Calculated properties

Compound & Symmetry & Functional & Remark & Highest zone-center phonon [cm⁻¹] \\
\hline
Ta3VRh2 & Fmm2, No. 42 & PET-OMat-S (machine-learned potential) & without LO-TO splitting & 314 \\
NiAu5 & C2/m, No. 12 & PET-OMat-S (machine-learned potential) & without LO-TO splitting & 191 \\